{"compound": "substitutional Mo on Si sites at the (011) twin boundary of MnP-type NiSi", "system": "substituting for Si 1.5 Å from the boundary plane, one solute atom per 0.66 nm²", "method": "DFT-r2SCAN", "remark": "not checked against measurements", "segregation energy from a substitutional site in bulk NiSi (negative if bound) [eV]": 0.04}
{"compound": "Sb substituting for Si at the coincidence interface of Pnma NiSi(010) with two sheets of graphene", "system": "substituting on the most compressed Si site, one solute atom per 1.13 nm², matched at 4:21 surface cells, rotated by 12.6°, graphene strained by 2.4% and 1%", "method": "r2SCAN+rVV10", "remark": "not checked against measurements; an idealized interface, with no sites tried inside the graphene", "segregation energy from a substitutional site in bulk NiSi (negative if bound) [eV]": 0.02}